First-principles data

H at the Σ17 (410)[001] symmetric tilt grain boundary in fcc Cu, 1.26 solute atoms per nm² by r2SCAN meta-GGA (remark: this method missed its lab check) => ΔE_seg of the lowest-energy segregation site vs. the most stable bulk Cu site (negative = favourable) -0.27 eV